DFT results

SrGa<sub>2</sub>Ge<sub>2</sub>O<sub>8</sub> in P-3, no. 147
functional: PBEsol
average high-frequency dielectric constant: 3.060
static refractive index n(0) averaged over directions: 1.749
linear birefringence (e-ray index minus o-ray index): -0.001

cubic strontium titanate
functional: LDA+U
average high-frequency dielectric constant: 5.687
static refractive index n(0) averaged over directions: 2.385
linear birefringence (e-ray index minus o-ray index): 0.000
measured: electronic permittivity 6.2 (from n squared), refractive index 2.41 (cubic, 298 K); SrTiO3 (phase not stated): size of the birefringence 0.0024 (single crystal, fully 18O-substituted, approximate low-temperature maximum, under 1.40 kV/cm along [110], rotating analyzer)

Ga5N2AsSb2 in Cm
functional: PBEsol
remark: without LO-TO splitting
maximum zone-center phonon frequency (no LO-TO splitting): 578 cm^-1

In<sub>3</sub>P<sub>2</sub>Sb in I-4m2, no. 119
functional: r²SCAN+D3(BJ)
remark: doubtful: it includes the strain energy of another functional's geometry
formation energy from the elements: -0.26 eV per atom

Ba2SrNa in F-43m, on the lattice of Ba2SrCa
functional: AM05+SOC
DOS within ~0.2 eV of E<sub>F</sub>: 1.502 states/eV per atom

Ti<sub>2</sub>Ru<sub>3</sub>AgAl<sub>2</sub> in I-4m2, no. 119
functional: PET-MAD-S 1.6 (machine-learned potential)
lowest Γ-point phonon frequency excluding acoustic modes (imaginary reported as negative): 125.7 cm^-1

MgNiO<sub>2</sub> in I4<sub>1</sub>/amd, no. 141
functional: r²SCAN
remark: not the ground state
atomic volume: 9.2 Å^3/atom

As4Se3 in R-3m, +1.5% uniaxial strain along [1-100]
functional: rev-vdW-DF2
lowest Γ-point phonon frequency excluding acoustic modes (imaginary reported as negative): 36.34 cm^-1

Na<sub>2</sub>NiO<sub>2</sub> in R-3m, no. 166
functional: r²SCAN
magnetic moment: 0.29 μB per atom

iridium monoboride in P6<sub>3</sub>/mmc, no. 194
functional: optB88-vdW
calculated bandgap: 0.00 eV

K<sub>3</sub>RbCl<sub>4</sub> in Cmmm, no. 65
functional: optB88-vdW
atomic volume: 31.6 Å^3/atom

K<sub>2</sub>TlInI<sub>4</sub> in P2/m, no. 10
functional: PBEsol
bulk modulus B<sub>0</sub>: 15 GPa

MoTaW<sub>4</sub> in Cmmm, no. 65
functional: r²SCAN
atomic volume: 16.1 Å^3/atom

YBi<sub>3</sub>S<sub>4</sub>Se<sub>2</sub> in Pm, no. 6
functional: r²SCAN+D3(BJ)
formation energy from the elements: -0.92 eV per atom

AgCu<sub>8</sub> in I4/mmm, no. 139, +1.6% biaxial strain in the (001) plane
functional: HSEsol
atomic volume: 12.2 Å^3/atom

Ge<sub>2</sub>BiInTe<sub>5</sub> in Cm, no. 8
functional: PET-OMat-S (machine-learned potential)
remark: without LO-TO splitting
maximum zone-center phonon frequency (no LO-TO splitting): 170 cm^-1